Formula	System	Theory	Remark	Result
gaseous 4-MeOC6H4NH2⁺	doublet, cation of: 4-methoxyaniline	ωB97X-D3(BJ)	-	N-H bond length 1.010 Å; N-C bond length 1.334 Å; shortest C-C bond length 1.363 Å; longest C-C bond length 1.435 Å; shortest C-H bond length 1.090 Å; longest C-H bond length 1.100 Å
O vacancy with added NH near the interface of amorphous SiO2 on amorphous InGaZnO4	d_int = 1.2 Å (in a-InGaZnO4, from interface #2)	r2SCAN meta-GGA	one site in one model; this method missed its lab check	N-H bond length (charge state 0) 1.024 Å; harmonic N-H stretch wavenumber (charge state 0) 3378 cm-1; anharmonic N-H stretch wavenumber (charge state 0) 3217 cm-1; harmonic N-D stretch wavenumber (charge state 0) 2468 cm-1; anharmonic N-D stretch wavenumber (charge state 0) 2382 cm-1
gaseous N2H4⁺	doublet, cation of: hydrazine	ωB97X-D3(BJ)	-	N-H bond length 1.013 Å; N-N distance 1.305 Å
gaseous 1,4-C6H4(NH2)2⁺	doublet, cation of: 1,4-diaminobenzene	ωB97X-D3(BJ)	-	N-H bond length 1.009 Å; C-N bond length 1.338 Å; shortest C-C bond length 1.366 Å; longest C-C bond length 1.432 Å; C-H bond length 1.093 Å
gaseous 4-NCC6H4NH2⁻	doublet, anion of: 4-aminobenzonitrile	ωB97X-D3(BJ)	more diffuse functions might bind the anion more; the ion is at best metastable	N-H bond length 1.016 Å; shortest C-N bond length 1.172 Å; longest C-N bond length 1.448 Å; shortest C-C bond length 1.377 Å; longest C-C bond length 1.453 Å; C-H bond length 1.096 Å
an N dangling bond (backed by two Si) with added H near the interface of SiO2 on Si3N4	2.9 Å into the amorphous Si3N4 from interface 2	r2SCAN meta-GGA	one site in one model; this method missed its lab check	N-H bond length (charge state 0) 1.015 Å; harmonic N-H stretch wavenumber (charge state 0) 3466 cm-1; anharmonic N-H stretch wavenumber (charge state 0) 3290 cm-1; harmonic N-D stretch wavenumber (charge state 0) 2533 cm-1; anharmonic N-D stretch wavenumber (charge state 0) 2439 cm-1